Calculated properties

TiSn2SiO8 (P3m1, trigonal) by MACE-MPA-0 (machine-learned potential) (remark: doubtful: the cell and its end members may not have kept one structure) → alloy formation enthalpy from the P3m1 parent compounds TiSi3O8 and TiSn3O8 8.755 meV atom⁻¹